{"compound": "BaGa₃ intermetallic", "system": "thin film exposing the (101̄1) face, t ≈ 7 Å, outermost Ga atoms replaced with Al", "method": "PBEsol", "workfunction [eV]": 3.58}
{"compound": "SrCrNiP2", "space_group": "I-4m2", "system": "(100) surface, 3.8 Å film", "method": "PBEsol", "mean NN distance [Å]": 2.340, "slab thickness between the outermost nuclei [Å]": 4.731, "smallest interatomic separation [Å]": 2.141}
{"compound": "orthorhombic LaCrSe₃ (lanthanum chromium selenide)", "space_group": "Pnma", "system": "(010) facet, 5.9-Å-thick slab", "method": "HSE06", "highest spin magnetic moment among all atomic sites [μB]": 3.153}
{"compound": "hexagonal Zr₆GaBi₂ intermetallic", "space_group": "P6̄2m", "system": "neutral Bi vacancy defect (v_Bi), 27-atom cell, μi = μi(pure element)", "method": "LDA", "remark": "doubtful: it includes the strain energy of another functional's geometry", "formation enthalpy [eV]": 4.44}